{"compound": "decomposition of surface-bound CH2CHO to surface-bound CH2CO and hydrogen adatom on Ru(0001)", "method": "rev-vdW-DF2", "C-H bond length in the transition state (breaking bond) [Å]": 1.54, "magnitude of the TS imaginary frequency with the slab atoms held fixed [cm⁻¹]": 706, "net adsorbate charge at the transition state from Bader analysis [e]": -0.62, "zero-point energy correction to the forward activation energy [eV]": -0.14}